First-principles data

Crystal; Symmetry; System; Method; Remark; Result
Ti5WZn2; I4/mmm; (100) surface, 4.5 Å film; r2SCAN+SOC; -; mean density of states in a window of roughly ±0.2 eV centred on EF 1.452 states/eV per atom
La-Ir-Cu compound La₂Ir₂Cu; Immm, #71; (100) facet, slab thickness = 6.4 Å; PBEsol; doubtful; mean density of states in a window of roughly ±0.2 eV centred on EF 0.731 states/eV per atom
V-Ni-Al compound VNi₂Al; P4/mmm, #123; (110) facet, slab thickness = 7.5 Å; PBEsol; -; mean density of states in a window of roughly ±0.2 eV centred on EF 0.861 states/eV per atom
V4ZnGeC2; P-6m2; -; r2SCAN; -; mean density of states in a window of roughly ±0.2 eV centred on EF 0.570 states/eV per atom
YGa3; Pm-3m; -; WC; -; "mean density of states in a window of roughly ±0.2 eV centred on EF 0.407 states/eV per atom; average Fermi velocity 7.660 10⁵ m/s"
Ba-Ag compound BaAg₂; P6/mmm, #191; -; HSE12; -; "mean density of states in a window of roughly ±0.2 eV centred on EF 0.329 states/eV per atom; average Fermi velocity 7.057 10⁵ m/s"
Sc-Ir-Ag compound Sc₂IrAg; Fm3̄m, #225; (110) facet, slab thickness = 6.9 Å; HSE12s+SOC; -; mean density of states in a window of roughly ±0.2 eV centred on EF 0.700 states/eV per atom
scandium hafnium phosphide Sc₂HfP₂; P4/mbm, #127; -; optB88-vdW; -; mean density of states in a window of roughly ±0.2 eV centred on EF 0.819 states/eV per atom